Computed values

formula  space group  system  functional  remark  result
gas-phase dissociation StBu → tBu + S  -  parent molecule: tert-butanethiyl radical  r²SCAN-D4//ωB97X-D3(BJ)  not checked against measurements  dissociation energy at 0 K 2.81 eV
InGaZnO4  P2/m  Hf on In's site next to interstitial O, Ga and Zn ordered in rows, charge +2, spin 1/2, on the In site with 6 O at a mean 2.19 Å, about Cs symmetry, nucleus: In with 6 O at 2.09 to 2.27 Å, 2.98 Å from the atom with the most spin, mean of 2 alike  DD-PBE0 on HSE06 geometries  -  ¹¹⁵In nuclear quadrupole coupling constant 181 MHz; spin-up minus spin-down electron count in the atom's Voronoi cell 0.005 electrons
a-SiO2 with a surface OH coverage of 4.1 per nm²  -  MoCl5 adsorbed on a full inhibitor layer of HCOOH (bound by HCOOH + OH* → CHO2* + H2O; 4.1 per nm²), less one molecule per cell,, 1.45 nm² supercell  r²SCAN+rVV10  one patch of a glass that a learned potential made; the slab has a lower form  shortest distance from the molecule's Mo to an inhibitor's O 2.29 angstrom; precursor Mo height above the top non-hydrogen atom of the undisturbed layer -0.5 angstrom; q_Bader of the adsorbed molecule -0.05 e
ZrO2(-111) (monoclinic, hydroxylated, 4.5 bridging OH/nm²)  -  gain peak (mostly the symmetric C-H stretch of CH3 bonded to Si) in the infrared difference spectrum (after less before, reacting groups only, field normal to the surface, 20 cm-1 line width) of the step O-H* + SiMe3(NMe2) → O-SiMe3* + HNMe2, cell area 1.3 nm²  r²SCAN+rVV10  not checked against measurements; the product may have lower forms  infrared intensity per cell of a single line as high as the gain peak 1.3 km/mol
InN  P63mc  inversion domain boundary of the type IDB* on (10-10), under 3% compressive strain along the plane's normal, counting the work against that constant stress, repeated every 30 Å  HSE06 on r²SCAN geometries  not checked against measurements  theoretical band gap of the perfect crystal 0.693 eV
cubic CaF2  Fm-3m  fluorite structure, (111)[11-2] shear, other stress components relaxed  r2SCAN meta-GGA  -  linear-elastic shear modulus 50 GPa
perovskite BaTiO3 with 3 Hf for Ti in 8 formula units  -  one quasi-random cell, stress-free, space group Cm, pseudocubic axes a ≤ b ≤ c, single domain at 0 K and fixed strain  r²SCAN+rVV10 with PBEsol's Born charges and ε∞  this method missed its lab check; the cell is polar, so this may be a frozen ferroelectric's response  smallest principal value of the zero-frequency dielectric tensor 35.2; principal static dielectric constant ε2 (ε1 ≤ ε2 ≤ ε3) 43.3; highest principal value of the static permittivity tensor 44.3
a free-standing (101) film of 8 cation layers cut from polar orthorhombic (Pca21) HfO2  -  polar axis c, with 1 × (O²⁻ added on the positive face and O²⁻ taken off on the negative face) per 36 Å² cell  HSE06 on r²SCAN+rVV10 geometries  not checked against measurements  parent bulk phase energy with the monoclinic (P21/c) bulk set to zero 72.4 meV per cation; vacuum level of the positively polarized surface relative to the negatively polarized surface 1.42 eV; ΔIP vs. bare film (bulk VBM reference, mean of both surfaces) -0.73 eV